DFT results

With DFT (PBEsol), we obtain for ordered AlP0.4As0.2Sb0.4 (P1) (remark: doubtful: it relaxed to a cell whose proportions differ from the given one's by over 8%) an orientationally averaged effective hole mass (harmonic average) of 0.346 m_0 and an energy relative to the ordered Imm2 structure of -9.258 meV atom⁻¹.
With r²SCAN+rVV10, we obtain for thallium(I) selenide (Tl2Se) (P-3m1) a volume per atom of 31.6 Å³ per atom.
With HSE06 hybrid DFT, we obtain for Pd2Pt3Ni2 (I4mm) a total magnetic moment per atom of 0.54 μB/atom.
With DFT-LDA, we obtain for ordered Cd0.6Mg0.4Te (R3m) (+2.4% biaxial strain in the (0001) plane, other dimensions held) an orientationally averaged effective hole mass (harmonic average) of 0.202 m_0.